We ran DFT (r2SCAN) on the point defect Zn_Au in orthorhombic Au2Ca5Sn (Fmmm) (1 out of 8) and found that its density of states within about 0.4 eV of the Fermi energy is 0.592 states/eV per atom.
We ran r²SCAN+rVV10 on the point defect W_Hf in orthorhombic CoHfSi (Pnma) (25% W substitution) and found that its density of states within about 0.4 eV of the Fermi energy is 0.546 states/eV per atom.
We ran DFT (r2SCAN) on the point defect Ag_Al in AlNTi2 MAX phase (12.5% Ag substitution) and found that its density of states within about 0.4 eV of the Fermi energy is 0.442 states/eV per atom.
We ran DFT (r2SCAN) on tetragonal AgAu4Sn3Sr2 (P-4m2) and found that its density of states within about 0.4 eV of the Fermi energy is 0.362 states/eV per atom.
When the point defect Fe_Pd in cubic Al2Pd (Fm-3m) (1 out of 16) is calculated with DFT (r2SCAN), the density of states within about 0.4 eV of the Fermi energy is 0.381 states/eV per atom.
When a neutral P-on-Co antisite in CoRuP2 (P21/m) (32-atom cell) is calculated with SOGGA, the density of states within about 0.4 eV of the Fermi energy is 0.447 states/eV per atom.
We ran hybrid DFT (HSE06) on Ca2Pt4AuSn3 (C222) and found that its density of states within about 0.4 eV of the Fermi energy is 0.339 states/eV per atom.
When spinel Mg2O4V is calculated with PBEsol+U, the density of states within about 0.4 eV of the Fermi energy is 0.350 states/eV per atom, the spin polarization near EF is 100 % and the maximum atom-resolved spin moment is 1.117 μ_B.
We ran DFT (r2SCAN) on tetragonal AlAuNb (I4mm) and found that its density of states within about 0.4 eV of the Fermi energy is 0.467 states/eV per atom.
When the neutral point defect V_Se in trigonal NbS2Se2Sn (P-3m1) (24-atom host supercell) is calculated with r²SCAN+D3(BJ), the density of states within about 0.4 eV of the Fermi energy is 0.237 states/eV per atom.
When tetragonal In3S4 (I4_1/amd) is calculated with N12, the density of states within about 0.4 eV of the Fermi energy is 0.341 states/eV per atom.
When tetragonal Au2BaCaMg (I-4m2) is calculated with HISS, the density of states within about 0.4 eV of the Fermi energy is 0.509 states/eV per atom.
We ran DFT (r2SCAN) on tetragonal SbTeY2 (P4/mmm) (remark: doubtful) and found that its density of states within about 0.4 eV of the Fermi energy is 0.357 states/eV per atom.
When monoclinic In2MnS2Se2 (Cm) is calculated with DFT-PBEsol, the density of states within about 0.4 eV of the Fermi energy is 0.171 states/eV per atom and the maximum atom-resolved spin moment is 3.831 μ_B.
We ran optPBE-vdW on the point defect Sb_Si (next to 8 Mo and 2 P) in tetragonal Mo10PSi5 (I422) (1 out of 15) and found that its density of states within about 0.4 eV of the Fermi energy is 0.731 states/eV per atom.
When Sr4As3PF4 (Cm) is calculated with DFT-PBEsol (remark: doubtful: it relaxed to a cell whose proportions differ from the given one's by over 8%), the density of states within about 0.4 eV of the Fermi energy is 0.160 states/eV per atom and the alloy formation enthalpy from the Cmcm parent compounds SrAsF and SrPF is 4.309 meV atom⁻¹.